[r2SCAN] Ta₃C₂ in P6₃/mmc: mean atomic volume = 12.7 Å3/atom
[r2SCANh] CsLiMoO4 in F-43m: mean atomic volume = 21.2 Å3/atom
[r2SCAN+rVV10] Al2Te5 in I4/m: mean atomic volume = 31.8 Å3/atom
[PBE] Fe₂Ti₄Ge₃ in Amm2: mean atomic volume = 14.9 Å3/atom